binary-encounter-Bethe (BEB) theory on Hartree-Fock orbitals with an ωB97M-V threshold gives gaseous SbF4 (name: antimony tetrafluoride) (remark: not checked against measurements) a total electron ionization cross section at 100 eV of 6.61 Å², a total electron ionization cross section at 200 eV of 6.13 Å², a total electron ionization cross section at 500 eV of 4.08 Å² and a total electron ionization cross section at 1000 eV of 2.61 Å².

r²SCAN gives the Y_Zr–H_i pair in ordered Hf0.5Zr0.5O2 (space group Pc) (polar orthorhombic phase, Hf and Zr in alternate (001) planes, charge 0, C1 symmetry, atom: the defect's H, with 1 O, 1 Y and 1 Hf as neighbours) a maximum eigenvalue of the atom's 3×3 on-site Hessian block (all other atoms frozen) of 44.7 eV/Å², an on-site IFC (intermediate axis, other atoms fixed) of 3.19 eV/Å², a smallest eigenvalue of the on-site force-constant matrix with all other atoms held fixed of 2.34 eV/Å² and a decrease in harmonic zero-point energy on replacing hydrogen with deuterium of 92 meV.

GGA-PBEsol gives B_i diffusion in HfSiO4 (hafnium silicate) (space group I4_1/amd) (path: the lowest for long-range travel along one line, charge -1) (remark: a rival form or path lies close; not checked against measurements) a minimum eigenvalue of ΔPij = Pij(saddle) − ⟨Pij(ground state)⟩, averaged over orientations, P being the elastic dipole tensor (positive for expansion) of -22.4 eV, an intermediate principal value of the saddle-point elastic dipole tensor relative to the orientation-averaged ground state (positive = expansive) of -9.5 eV and a largest eigenvalue of ΔPij = Pij(saddle) − ⟨Pij(ground state)⟩ averaged over orientations (positive for lattice expansion) of 0.1 eV.

HSE predicts that hydrogen interstitial close to the amorphous Al2O3/amorphous InGa3Zn2O8 interface (amorphous InGa3Zn2O8 layer, 1.4 Å away from interface 2, bonded to 1 oxygen when the charge is +1 and to 2 gallium when it is -1) (remark: one site in one model; shallow levels aren't counted) has an equilibrium charge state over the entire bandgap of amorphous InGa3Zn2O8 of 1 e.

ωB97M-V//r2SCAN+rVV10 predicts that bis(cyclopentadienyl)ruthenium adsorbed on a full inhibitor layer of bis(dimethylamino)dimethylsilane (bound by SiMe2(NMe2)2 + H* → SiC4H12N* + C2H7N; 2.1 per nm²) on amorphous SiO2 with 4.1 OH per nm² (1.45 nm² cell) (remark: not checked against measurements; one patch of a glass that a learned potential made; the slab has a lower form) has a molecular adsorption energy, E(surface + molecule) − E(surface) − E(molecule) of -0.82 eV.

HSE06 on r2SCAN geometries gives an O atom (bonded to 2 In and 1 Ga; 3.24 Å from the defect) at an O vacancy (charge +2; the missing O was bonded to 3 In; nearest metals In at 2.3 Å, In at 2.5 Å, In at 2.6 Å, In at 2.6 Å and Ga at 3.5 Å) in amorphous In-Ga oxide (In:Ga = 3:1) (remark: such values missed their lab check; a learned potential made the glass) a ¹⁷O QCC (C_Q) of 5.65 MHz.

vdW-DF2 predicts that SiH4 on the bare Ta-terminated θ-TaN(0001) surface (coverage 1.12 per nm², reacted: split into SiH3 (on Ta) and H (on Ta), 1 Si-H bond opened) (remark: the same calculation in r2SCAN+rVV10 missed its lab check; the surface is metastable, as it has a lower form; other products may be lower) has a reactive adsorption energy relative to the gas-phase molecule (negative = exothermic) of -2.79 eV.

PBEsol (partly with r2SCAN force constants) + T-matrix and Boltzmann transport gives H_i in cubic boron arsenide (space group F-43m) (q = -1, defect density 1×10²⁰ cm⁻³, RTA at 300 K, without phonon-carrier scattering) (remark: the same calculation in r2SCAN missed its lab check on dopants that give free carriers; from a small supercell, whose images affect the defect strongly) a frequency up to which the spectral thermal conductivity integrates to 50% of κ_lat of 3.4 THz and a phonon mean free path (MFP) at which cumulative κ reaches 50% of the total of 200 nm.

PBEsol on r2SCAN geometries gives dissolved Ru in TiC (titanium carbide) (space group Fm-3m) (chemical potentials bounded by the elemental phases or spontaneous vacancy formation, competing compounds not considered) (remark: not checked against measurements) an activation energy for interstitial diffusion at equilibrium under Ti-rich conditions, referenced to the most stable site of 7.07 eV and an activation energy for interstitial diffusion at equilibrium under C-rich conditions, referenced to the most stable site of 7.74 eV.

optB88-vdW//rev-vdW-DF2 predicts that splitting of chemisorbed SiHF into adsorbed SiF and a hydrogen adatom on Si-terminated NiSi2(111) (remark: the same calculation in rev-vdW-DF2 missed its lab check) has a reaction barrier measured from the adsorbed reactant of 0.50 eV.

r2SCAN+rVV10//rev-vdW-DF2 predicts that SiClF3 adsorbed on Ru/Si-terminated CsCl-type RuSi(110) (remark: the same calculation in rev-vdW-DF2 missed its lab check) has an adsorption energy E_ads (negative = bound) of -0.33 eV and an E_form using HF, SiH4, HCl and H2 gases as references of -5.31 eV.

HISS predicts that the Al_Hf–H_i pair in m-hafnium oxide (total magnetization (μB): 1 for q = +1, 0 for q = 0) (remark: the same atoms are lower as another defect; the host itself traps this carrier about as well; this method missed its lab check) has an E(+/0) - E_VBM of 0.95 eV and an E_CBM - E(+/0) of 5.62 eV.

RPBE on r2SCAN geometries predicts that Au on Al's site at the top of the slip by 1/6[11-2] on (111) in Al (aluminum) (space group Fm-3m) (remark: not checked against measurements) has a segregation energy at the site closest to the fault plane (negative = bound) of -0.034 eV.

PBEsol on rescaled r2SCAN geometries predicts that a free-standing 0.77 nm thick (100) film of NiSi (nickel monosilicide) (space group Pnma) (12 atomic planes, both surfaces ending in Si 0.87 Å above the adjacent Ni plane as cut, ordered O overlayer adsorbed on the upper surface at a coverage of 5.4 atoms nm⁻²) (remark: not checked against measurements) has a [E(slab + n O) − E(slab) − (n/2) E(O2)]/n without ZPE of -3.14 eV.

LC-ωPBE-D3(BJ)/SMD//B3LYP-D4 with no outer waters predicts that the aqueous conversion of [Ni(OH)2(H2O)4]⁺ (octahedral, doublet) to [Ni(OH)2(H2O)3]⁺ (square pyramidal, doublet) (equation balanced using liquid H2O) (remark: not checked against measurements) has a standard-state Gibbs free energy change (25 °C) of 8.9 kJ/mol.

DFT-LDA predicts that wurtzite AlN with 41.7% Sc on the cation sublattice, the Sc atoms filling neighboring basal planes in turn (unstrained single-domain Al28Sc20N48 supercell) has a piezoelectric strain coefficient d33 of 17.9 pm/V, a piezoelectric strain coefficient d31 of -7.2 pm/V, a piezoelectric strain coefficient d15 of -4.8 pm/V and a clamped-film piezoelectric coefficient d33,f along c of 8.85 pm/V.